Relaxed structures from a DFT study of monolayer GaSe-type AlTe on a polar monolayer of α-In2Se3-type In2S3; 1×1 on 1×1 cells, the polar layer strained to fit

They can include metastable forms, forms that only their symmetry keeps from distorting, and reference structures, such as a clean host or a free molecule. Many lattices were held, and may come from another functional.

A free-standing sheet (2 In and 3 S atoms), relaxed in r2SCAN+rVV10:
5
Lattice="3.5312 -2.0387 0 3.5312 2.0387 0 0 0 21" pbc="T T F"
S 0 0 7.459
In 2.354 0 8.481
S 2.354 0 10.873
In 4.708 0 12.438
S 0 0 13.542

A free-standing sheet (2 In and 3 S atoms), relaxed in rev-vdW-DF2:
5
Lattice="3.5391 -2.0433 0 3.5391 2.0433 0 0 0 21" pbc="T T F"
S 0 0 7.42
In 2.359 0 8.471
S 2.359 0 10.885
In 4.719 0 12.448
S 0 0 13.582

A free-standing sheet (2 Al, 2 In, 3 S and 2 Te atoms), loosely relaxed in rev-vdW-DF2:
9
Lattice="3.5391 -2.0433 0 3.5391 2.0433 0 0 0 29" pbc="T T F"
S 4.719 0 6.927
In 0 0 7.965
S 0 0 10.389
In 2.359 0 11.935
S 4.719 0 13.086
Te 4.719 0 16.942
Al 0 0 18.227
Al 0 0 20.794
Te 4.719 0 22.085

A free-standing sheet (2 Al, 2 In, 3 S and 2 Te atoms), loosely relaxed in rev-vdW-DF2:
9
Lattice="3.5391 -2.0433 0 3.5391 2.0433 0 0 0 29" pbc="T T F"
S 4.719 0 7.314
In 0 0 8.348
S 0 0 10.776
In 2.359 0 12.313
S 4.719 0 13.469
Te 2.359 0 16.571
Al 4.719 0 17.849
Al 4.719 0 20.417
Te 2.359 0 21.707

A free-standing sheet (2 Al, 2 In, 3 S and 2 Te atoms), loosely relaxed in rev-vdW-DF2:
9
Lattice="3.5391 -2.0433 0 3.5391 2.0433 0 0 0 29" pbc="T T F"
S 4.719 0 7.347
In 0 0 8.38
S 0 0 10.809
In 2.359 0 12.345
S 4.719 0 13.502
Te 2.359 0 16.532
Al 0 0 17.807
Al 0 0 20.375
Te 2.359 0 21.665

A free-standing sheet (2 Al, 2 In, 3 S and 2 Te atoms), loosely relaxed in rev-vdW-DF2:
9
Lattice="3.5391 -2.0433 0 3.5391 2.0433 0 0 0 29" pbc="T T F"
S 4.719 0 7.355
In 0 0 8.389
S 0 0 10.816
In 2.359 0 12.354
S 4.719 0 13.512
Te 0 0 16.517
Al 4.719 0 17.798
Al 4.719 0 20.366
Te 0 0 21.657

A free-standing sheet (2 Al, 2 In, 3 S and 2 Te atoms), loosely relaxed in rev-vdW-DF2:
9
Lattice="3.5391 -2.0433 0 3.5391 2.0433 0 0 0 29" pbc="T T F"
S 4.719 0 6.928
In 0 0 7.966
S 0 0 10.389
In 2.359 0 11.935
S 4.719 0 13.087
Te 4.719 0 16.941
Al 2.359 0 18.226
Al 2.359 0 20.794
Te 4.719 0 22.084

A free-standing sheet (2 Al, 2 In, 3 S and 2 Te atoms), relaxed in r2SCAN+rVV10:
9
Lattice="3.5312 -2.0387 0 3.5312 2.0387 0 0 0 29" pbc="T T F"
S 4.708 0 7.373
In 0 0 8.381
S 0 0 10.784
In 2.354 0 12.33
S 4.708 0 13.45
Te 0 0 16.557
Al 2.354 0 17.814
Al 2.354 0 20.377
Te 0 0 21.645

A free-standing sheet (2 Al, 2 In, 3 S and 2 Te atoms), loosely relaxed in rev-vdW-DF2:
9
Lattice="3.5391 -2.0433 0 3.5391 2.0433 0 0 0 29" pbc="T T F"
S 2.359 0 7.294
In 0 0 8.426
S 4.719 0 9.991
In 4.719 0 12.406
S 2.359 0 13.457
Te 4.719 0 16.578
Al 0 0 17.862
Al 0 0 20.428
Te 4.719 0 21.719

A free-standing sheet (2 Al, 2 In, 3 S and 2 Te atoms), loosely relaxed in rev-vdW-DF2:
9
Lattice="3.5391 -2.0433 0 3.5391 2.0433 0 0 0 29" pbc="T T F"
S 2.359 0 6.88
In 0 0 8.014
S 4.719 0 9.576
In 4.719 0 11.991
S 2.359 0 13.046
Te 2.359 0 16.985
Al 4.719 0 18.278
Al 4.719 0 20.844
Te 2.359 0 22.136

A free-standing sheet (2 Al, 2 In, 3 S and 2 Te atoms), loosely relaxed in rev-vdW-DF2:
9
Lattice="3.5391 -2.0433 0 3.5391 2.0433 0 0 0 29" pbc="T T F"
S 2.359 0 7.29
In 0 0 8.423
S 4.719 0 9.988
In 4.719 0 12.402
S 2.359 0 13.46
Te 0 0 16.576
Al 2.359 0 17.866
Al 2.359 0 20.433
Te 0 0 21.724

A free-standing sheet (2 Al, 2 In, 3 S and 2 Te atoms), loosely relaxed in rev-vdW-DF2:
9
Lattice="3.5391 -2.0433 0 3.5391 2.0433 0 0 0 29" pbc="T T F"
S 2.359 0 6.88
In 0 0 8.014
S 4.719 0 9.577
In 4.719 0 11.991
S 2.359 0 13.046
Te 2.359 0 16.985
Al 0 0 18.278
Al 0 0 20.844
Te 2.359 0 22.135

A free-standing sheet (2 Al, 2 In, 3 S and 2 Te atoms), loosely relaxed in rev-vdW-DF2:
9
Lattice="3.5391 -2.0433 0 3.5391 2.0433 0 0 0 29" pbc="T T F"
S 2.359 0 7.256
In 0 0 8.39
S 4.719 0 9.954
In 4.719 0 12.369
S 2.359 0 13.421
Te 4.719 0 16.62
Al 2.359 0 17.909
Al 2.359 0 20.475
Te 4.719 0 21.767

A free-standing sheet (2 Al, 2 In, 3 S and 2 Te atoms), relaxed in r2SCAN+rVV10:
9
Lattice="3.5312 -2.0387 0 3.5312 2.0387 0 0 0 29" pbc="T T F"
S 2.354 0 7.323
In 0 0 8.427
S 4.708 0 9.993
In 4.708 0 12.385
S 2.354 0 13.405
Te 0 0 16.602
Al 4.708 0 17.869
Al 4.708 0 20.43
Te 0 0 21.699

A free-standing sheet (2 Al, 2 In, 3 S and 2 Te atoms), relaxed in rev-vdW-DF2:
9
Lattice="3.5391 -2.0433 0 3.5391 2.0433 0 0 0 29" pbc="T T F"
S 4.719 0 7.388
In 0 0 8.422
S 0 0 10.85
In 2.359 0 12.388
S 4.719 0 13.546
Te 0 0 16.477
Al 2.359 0 17.755
Al 2.359 0 20.323
Te 0 0 21.613

A free-standing sheet (2 Al, 2 In, 3 S and 2 Te atoms), relaxed in rev-vdW-DF2:
9
Lattice="3.5391 -2.0433 0 3.5391 2.0433 0 0 0 29" pbc="T T F"
S 2.359 0 7.316
In 0 0 8.449
S 4.719 0 10.013
In 4.719 0 12.428
S 2.359 0 13.484
Te 0 0 16.546
Al 4.719 0 17.834
Al 4.719 0 20.4
Te 0 0 21.691

A free-standing sheet (2 In and 3 S atoms), relaxed in optB86b-vdW:
5
Lattice="3.5335 -2.0401 0 3.5335 2.0401 0 0 0 21" pbc="T T F"
S 0 0 7.421
In 2.356 0 8.473
S 2.356 0 10.885
In 4.711 0 12.447
S 0 0 13.581

A free-standing sheet (2 Al, 2 In, 3 S and 2 Te atoms), relaxed in optB86b-vdW:
9
Lattice="3.5335 -2.0401 0 3.5335 2.0401 0 0 0 29" pbc="T T F"
S 4.711 0 7.382
In 0 0 8.418
S 0 0 10.843
In 2.356 0 12.382
S 4.711 0 13.539
Te 0 0 16.479
Al 2.356 0 17.76
Al 2.356 0 20.327
Te 0 0 21.62

A free-standing sheet (2 Al, 2 In, 3 S and 2 Te atoms), relaxed in optB86b-vdW:
9
Lattice="3.5335 -2.0401 0 3.5335 2.0401 0 0 0 29" pbc="T T F"
S 2.356 0 7.314
In 0 0 8.448
S 4.711 0 10.012
In 4.711 0 12.424
S 2.356 0 13.482
Te 0 0 16.543
Al 4.711 0 17.833
Al 4.711 0 20.398
Te 0 0 21.692
